Computed values

pristine TiN(100) against an amorphous Al2O3 surface carrying 7.2 OH groups per nm², initial uptake of bis(ethylbenzene)molybdenum with no inhibitor, P_prec = 10 Pa | transition-state theory on rev-vdW-DF2//r2SCAN+rVV10 (no better than guessing on published processes) (remark: this method missed its lab check on sticking probabilities; first steps on ideal surfaces, not a film's selectivity; one patch of a glass that a learned potential made; the limits are for a further step that takes 1 s or no time; the slab has a lower form; this approach missed its lab check on selectivity; uptake on Al2O3 may be too low; uptake on TiN(100) may be too high) | lower limit of lg(r_TiN(100)/r_Al2O3) at 250 °C: 3.9 | lower limit of lg(r_TiN(100)/r_Al2O3) at 350 °C: 3.4 | upper limit of the base-10 logarithm of the uptake rate on TiN(100) relative to Al2O3 at 250 °C: 7.3 | upper limit of the base-10 logarithm of the uptake rate on TiN(100) relative to Al2O3 at 350 °C: 8.4